compound; symmetry; case; theory; remark; result
SiCl(a) → Cl(a) + Si(a) on the NiSi2(111) surface terminated by Si; -; -; RPBE//rev-vdW-DF2; the barrier may be too low, as DFT didn't follow the whole path; forward activation barrier from the adsorbed reactant 0.43 eV
adsorbed O atom on C-precovered Mo(110), C precoverage 5.3 × 10¹⁴ cm⁻²; -; cell cross-section 1.12 nm^2; r²SCAN+rVV10//rev-vdW-DF2; "the same calculation in rev-vdW-DF2 missed its lab check on clean surfaces; the surface itself rearranges; the layer rearranges into a lower form than its reference"; "formation energy ΔEf with respect to gaseous H2O and H2 -2.17 eV; change in adsorbate binding energy from the clean surface (positive = weakened, negative = strengthened) -0.26 eV"
gallium zinc oxide (amorphous, 2 Ga per 1 Zn); -; "O atom (neighbours Ga at 1.87 Å (which has 3 O), Ga at 1.95 Å (5 O), Zn at 2.10 Å (4 O), Ga at 2.20 Å (5 O); 2.94 Å from the defect) at an O vacancy (charge +1; the missing O was bonded to 2 Ga and 2 Zn; nearest metals Ga at 1.8 Å, Ga at 2.0 Å, Zn at 2.5 Å, Zn at 2.5 Å and Zn at 2.8 Å)"; HSE06 on r²SCAN geometries; "a learned potential made the glass; this form is never the stable one in HSE06"; "s-projected atomic spin population (PAW sphere) 0.006 electrons; atomic p spin population (PAW sphere) 0.049 electrons"
Ba7Al4Ge9; #42; crystal structure from r2SCAN, cell edges c, a, b in order of increasing length; HSE06 + Boltzmann transport with a constant mean free path; "the same calculation in r2SCAN missed its lab check; so anisotropic that a polycrystal's value can lie far from the mean"; "single-band carrier concentration at 295 K from the absolute value of the mean RH 0.878 ×10²² cm⁻³; Hall mobility per nm of mean free path at 295 K 1.13 cm2/V·s"
scission of surface-bound CH3C(O)NCH into surface-bound CH3C(O)N and CH on Ni(111); -; -; r²SCAN+rVV10//rev-vdW-DF2; not checked against measurements; ΔE of reaction with adsorbates at infinite separation -0.39 eV
isolated Mo adatom on W(110) whose top layer contains Sb at a fraction of 1/4; -; -; r²SCAN+rVV10; "the adatom is metastable, as it's lower once it enters or rearranges the surface; the added element's arrangement is assumed"; ΔE for adatom–surface atom exchange -3.108 eV
SF6 adsorbed on fluorinated monoclinic HfO2(001), with 7.6 bridging F per nm²; -; coverage 0.95 per nm², intact; RPBE-D3//r²SCAN+rVV10; "not checked against measurements; one of several forms of this termination; the surface is metastable, as it has a lower form"; binding energy to the surface (negative if bound) -0.17 eV
ZrAl; #63; 0.2 at% Zr above stoichiometry; RPBE + transition-state theory with r²SCAN vibrations; "the same calculation in r2SCAN missed its lab check on diffusion in compounds; a lower path may exist"; "activation energy for net-transport (non-tracer) diffusion of whole formula units along the c axis at 300 °C 2.33 eV; common logarithm of the c-axis net-transport diffusivity (not the tracer value) of whole formula units in cm²/s at 100 °C -34.7; common logarithm of the c-axis net-transport diffusivity (not the tracer value) of whole formula units in cm²/s at 300 °C -23.7; common logarithm of the c-axis net-transport diffusivity (not the tracer value) of whole formula units in cm²/s at 400 °C -20.7"
amorphous MgSiO3; -; reaction Si-O + HF → Si-F + H-O of one molecule with one Si-O bond, at one 1.65 Å bond picked for a low transition state, with the attacked Si bonded to 4 O, and the leaving O to 1 Si and 2 Mg at angles of 93° and 113° to the bond, in the product; r²SCAN+rVV10; "a learned potential made the glass; other bonds change too; the molecule splits at another bond first"; "interatomic distance from the attacked Si center to the leaving-group O 3.06 Å; distance from the molecule-derived F to the attacked Si site 1.69 Å; separation between the incoming molecule's F and the transferred H 3.29 Å; leaving O–transferred H separation 0.98 Å"
the gas-phase addition RuO4 + CH3OH → RuO3(CH3O)(OH); -; -; PW6B95-D3(BJ)//ωB97X-D3(BJ); not checked against measurements; enthalpy of activation at 298 K (singlet pathway, from separated reactants) 111.2 kJ mol⁻¹
a-HfO2/a-InGa3Zn2O8 stack; -; "Hf atom (bonded to 5 O at 1.98 to 2.13 Å; 1.4 Å into the amorphous HfO2 from the interface) in a stack"; PBEsol ΔSCF on HSE06 geometries; "atoms' shifts narrowly missed their lab check; one small model of the interface; the frozen core made Hf's shifts 21% too large in test molecules"; "Hf 4f binding energy shift relative to the average inside the amorphous HfO2 0.00 eV; Hf 4f binding-energy shift in the initial-state approximation, referenced to the mean line inside the amorphous HfO2 layer -0.08 eV; ΔBE(Hf 4f) from final-state screening (vs. a-HfO2 interior average) 0.08 eV"
Si(111) with one H bonded to every outermost Si atom; -; "etch step (*Si)SiF3 + HCl(g) → *SiH + SiClF3(g) (HCl breaking the last Si-Si back bond; once the site has reacted with 2 HF), 1.15 nm^2 surface supercell"; ωB97M-V//r²SCAN+rVV10; not checked against measurements; "E_ads before reaction (negative = bound) -0.20 eV; ΔE (separated reactants → separated products, best site) -1.16 eV"
hydrogenated amorphous silicon carbonitride (SiCN:H) with 39% H (modelled as Si36N22C28H54); -; reaction Si-CH3 + H2 → Si-H + CH4 of one molecule with one Si-CH3 bond, at one 1.85 Å bond picked for a low product, with the attacked Si bonded to 2 N and 2 C, and the leaving C to 3 H and 1 Si at angles of 108°, 110° and 114° to the bond, at the transition state; r²SCAN+rVV10; "the glass is a bond-switching model; other bonds change too"; "Bader charge on Si at the site of attack 2.99 e; Bader effective charge of the departing C atom -0.45 e; Bader charge of the molecule's attacking hydrogen -0.50 e; net atomic charge of the transferred H from Bader analysis 0.11 e"
amorphous SiO2 with 4.1 OH per nm²; -; "reaction O-H* + O-ZrCl3* → (O)2ZrCl2* + HCl (later ligand exchange; following O-H* + ZrCl4 → O-ZrCl3* + HCl; the grafted Zr is bonded to one O and one OH of the surface), 1.45 nm² cell"; RPBE//r²SCAN+rVV10; "not checked against measurements; one patch of a glass that a learned potential made"; "reaction energy ΔEr to the isolated products 0.13 eV; energy of reaction to the adsorbed products (desorption not included) 0.32 eV; E_des (product) -0.19 eV"
SiH3SiHSiH3 surface species on a CoSi2(111) slab with silicon termination; -; -; r²SCAN+rVV10//rev-vdW-DF2; "the same calculation in rev-vdW-DF2 missed its lab check; a bond is so stretched that an adsorbate may be little more than its pieces; some starts fell apart, so it may be short-lived"; formation energy ΔEf with respect to gaseous SiH4 and H2 -1.90 eV
nitrogen substituting for oxygen in amorphous gallium zinc oxide with Ga:Zn = 1:5; -; O site originally coordinated by four Zn atoms at 1.82, 2.05, 2.12 and 2.18 Å; HISS; "a learned potential made the glass; not checked against measurements, and a related check on crystals missed; one site in one model"; "reaction energy ΔE for V_O (charge 0) + ½N2 → filled site (charge -1) with EF at the conduction band minimum (negative if favourable) -0.23 eV; reaction energy ΔE for V_O (charge +2) + ½N2 → filled site (charge -1) with EF at the conduction band minimum (negative if favourable) -1.24 eV"
free-standing (100) film of 5 cation layers cut from body-centred tetragonal (P42/mnm) ZnO; -; Miller indices referred to a 5.5 × 5.5 × 3.3 Å cell, clean surface; one-shot HSE06 on r²SCAN+rVV10 orbitals and geometries; "not checked against measurements; the k-mesh can miss a band edge"; "ionization energy averaged over both surfaces 6.93 eV; electron affinity averaged over both surfaces 4.25 eV; calculated energy gap (counting any surface states) 2.67 eV"
CCC adsorbed on Si-terminated ZrSi2(021) (axes c < a < b); -; -; r²SCAN+rVV10//rev-vdW-DF2; the same calculation in rev-vdW-DF2 missed its lab check; formation energy ΔEf with respect to gaseous CH4 and H2 5.15 eV
IrAl; #221; F interstitial (F_{i}); PBEsol + defect scattering theory; "not checked against measurements; may not be converged with the cell's size; spin-orbit coupling would change it"; dilute-limit defect resistivity per at.% 13.0 μΩ cm per at.%
amorphous In-Ga-Zn oxide (In:Ga:Zn = 1:3:2); -; "In atom (neighbours O at 2.00, 2.05, 2.06 and 2.07 Å; nearest metal Zn at 2.79 Å; 4.63 Å from the defect) at an O vacancy (charge +1; the missing O was bonded to 2 In and 2 Zn; nearest metals In at 2.0 Å, Zn at 2.1 Å, Zn at 2.3 Å, In at 2.8 Å and Zn at 3.2 Å)"; HSE06 on r²SCAN geometries; "a learned potential made the glass; this form is never the stable one in HSE06"; "s-projected atomic spin population (PAW sphere) 0.002 electrons; atomic p spin population (PAW sphere) 0.001 electrons; spin-up minus spin-down d occupation in the atom's PAW sphere 0.000 electrons"
F on O's site in amorphous In-Ga-Zn oxide (In:Ga:Zn = 1:2:1); -; at an O site originally bonded to Ga at 1.85 Å, Zn at 1.94 Å, In at 2.27 Å; HSE06 (relaxed in HSE06); "a learned potential made the glass; not checked against measurements; one site in one model"; transition level (+1/−1) below Ec -0.62 eV
the gas-phase dissociative ionization e⁻ + IrClBr → IrCl + Br⁺ + 2 e⁻; -; -; ωB97M-V//ωB97X-D3(BJ); "not checked against measurements; includes a large, rough spin-orbit shift"; thermodynamic threshold (T = 0 K) 15.02 eV
gaseous Rh(C2H4); -; name: (ethylene)rhodium; B2GP-PLYP-D3(BJ)//ωB97X-D3(BJ); not checked against measurements; "vertical ionization energy 7.32 eV; adiabatic ionization potential 7.20 eV; EA_v 0.26 eV; adiabatic electron affinity 0.29 eV; vertical detachment energy of the anion 0.28 eV"
a 2-atom Pd cluster on bare WC(0001), ending in W; -; lowest form found, unreacted with the surface; RPBE; "the same calculation in r2SCAN+rVV10 missed its lab check; this method wrongly makes the bulk metal magnetic"; ΔE per atom relative to bulk metal -0.70 eV
palladium monosilicide (PdSi); #62; paired Pd and Si vacancies; RPBE; the same calculation in r2SCAN missed its lab check on diffusion in compounds; effective defect formation energy in the stoichiometric compound at 300 °C 1.37 eV
gas-phase dissociation V(vinyl)Cl3⁺ (rearranged) → VCl3 + C2H3⁺; -; -; ωB97M-V//ωB97X-D3(BJ); "not checked against measurements; unsure, as CCSD(T) disagrees"; D(0 K) 2.07 eV
polar orthorhombic (Pca21) Hf0.5Zr0.5O2 with Yb on 6.25% of the cation sites and compensating vacancies on 1.56% of the O sites; -; stress-free, one quasi-random Hf15Zr15Yb2O63 cell, uniform polarization reversal with oxygen crossing the cation planes, through Pbcm; PBEsol; "the same calculation in r2SCAN+rVV10 missed its lab check; real films switch at far lower fields"; "theoretical intrinsic coercivity from the steepest slope of the polarization-reversal path, forward 17.8 MV/cm; theoretical intrinsic coercivity from the steepest slope of the polarization-reversal path, backward 16.5 MV/cm"
amorphous phase of Hf2Si2O5N2; -; reaction Si-O + HF → Si-F + H-O of one molecule with one Si-O bond, one typical site, d(Si–O) = 1.68 Å, attacked Si bound to 2 O + 2 N, leaving O to 1 Si + 2 Hf, ∠(attacked–leaving–neighbor) = 92°, 127°; transition-state theory on r²SCAN+rVV10; "not checked against measurements; a learned potential made the glass; other bonds change too; the search is unsure in glasses with a metal; the highest of 2 saddles; the attacked bond doesn't fully break; a higher saddle may lie on the way; no tunnelling or back reaction"; "decadic logarithm of the rate coefficient in s⁻¹ for a molecule in the site neighbouring the bond at 400 °C 4.8; decadic logarithm of the rate in s⁻¹, normalised per bond, with the dissolved molecules in equilibrium with 1 bar of gas at 400 °C 0.2; decadic logarithm of the rate coefficient in s⁻¹ for a molecule in the site neighbouring the bond at 900 °C 8.4; decadic logarithm of the rate in s⁻¹, normalised per bond, with the dissolved molecules in equilibrium with 1 bar of gas at 900 °C 2.5"
aqueous Sc(OH)2(H2O)-NHSc(OH)2(H2O) + HF reaction (Sc–N cleavage, ScN cluster model); -; 3 added explicit waters, c(etchant) = 1 mol/L, via initial addition of the new group to the metal; ωB97M-V/SMD//B3LYP-D4; "this method missed its lab check; includes the metal's uptake of water; the metal may hold too few waters; forms with a further bridge, which can be much lower, were left out"; "electronic energy ΔE of the prereaction complex referenced to the free reactants -181.2 kJ mol⁻¹; electronic energy of the first transition state (Sc-F bond formation) relative to the separated reactants -127.6 kJ mol⁻¹; Eel(intermediate) − Eel(separated reactants) with the bond intact and a new non-H2O ligand on the metal -206.6 kJ mol⁻¹; electronic energy of the second transition state (Sc–N bond breaking with hydrogen transfer) with respect to the isolated reactants -131.8 kJ mol⁻¹; ΔEel(separated reactants → product complex) -232.8 kJ mol⁻¹"
Langmuir–Hinshelwood step cyclo[C(CH(CH2)2)CCHC(CH3)(O)CCH](a) + O(a) → cyclo[C(CH(CH)(CH2))CCHC(CH3)(O)CCH](a) + OH(a) over Ru(10-15); -; -; harmonic transition-state theory on r²SCAN+rVV10//rev-vdW-DF2; the same calculation in rev-vdW-DF2 missed its lab check on barriers; "log10 of the forward rate constant in s⁻¹ at 200 °C, per site at unit coverages -4.2; log10 of the forward rate constant in s⁻¹ at 300 °C, per site at unit coverages -1.2; log10 of the forward rate constant in s⁻¹ at 400 °C, per site at unit coverages 0.9; log10(k_rev/s⁻¹) at 300 °C, per site at unit coverages -1.3"
gas-phase dissociation GaMe2(nPr) → GaMe(nPr) + CH3; -; -; PBE0-D3(BJ)//ωB97X-D3(BJ); not checked against measurements; D_0 3.13 eV
amorphous mixed oxide of indium, gallium and zinc in the atomic proportions 5:1:6; -; In atom (bonded to 5 O at 2.10 to 2.25 Å), pristine, quenched model 2; r²SCAN with semicore states; "such values missed their lab check, which had only other elements; a learned potential made the glass; the sign means little, as η is near 1"; ¹¹⁵In C_Q -243 MHz